Calculated properties

Task: estimate the transition-state theory on r²SCAN+rVV10 result for the reaction N-H* + HfCl4 → N-HfCl3* + HCl (first ligand exchange) on silicon (100)-(2×1) surface passivated with one NH2 and one H per dimer, NH2 groups in a line on one side of the dimer row (1.18 nm² surface cell) (remark: this method missed its lab check on barriers; a higher saddle may lie on the way; the products lie above the transition state).
Answer: common logarithm of the barrier-crossing frequency per free site, in s⁻¹, from the gas at 1 Torr and 400 °C 3.8, log k (base 10, s⁻¹) referenced to the adsorbed state, T = 100 °C -2.1, log k (base 10, s⁻¹) referenced to the adsorbed state, T = 200 °C 1.1, log k (base 10, s⁻¹) referenced to the adsorbed state, T = 300 °C 3.1 and log k (base 10, s⁻¹) referenced to the adsorbed state, T = 400 °C 4.6

Q: What does transition-state theory on HSE06-D3(BJ)//r²SCAN+rVV10 give for the etch step (*O)3Si(OH) + FNO(g) → (*O)3SiF + OH(NO)(g) (FNO replacing OH) on amorphous SiO2 slab with an areal density of 4.1 OH per nm² (one Si at the site coordinated before the step to O at 1.59, 1.61, 1.64 and 1.65 Å, 1.45 nm² simulation cell) (remark: r2SCAN+rVV10 missed its lab check on barriers; a lower path may exist; one patch of a glass that a learned potential made; one site of one small amorphous model; the saddle may be that of another motion; the surface is metastable, as it has a lower form)?
A: The log10 of the gas-surface reaction rate per open site in s⁻¹ at 1 Torr and 25 °C, gas phase as the initial state is -7.1, the log10 of the gas-surface reaction rate per open site in s⁻¹ at 1 Torr and 250 °C, gas phase as the initial state is -3.9, the log10 of the gas-surface reaction rate per open site in s⁻¹ at 1 Torr and 600 °C, gas phase as the initial state is -2.0, the common logarithm of the elementary-step rate constant in s⁻¹ at 25 °C, referenced to the adsorbed state is -1.8, the common logarithm of the elementary-step rate constant in s⁻¹ at 250 °C, referenced to the adsorbed state is 3.9 and the common logarithm of the elementary-step rate constant in s⁻¹ at 600 °C, referenced to the adsorbed state is 6.8.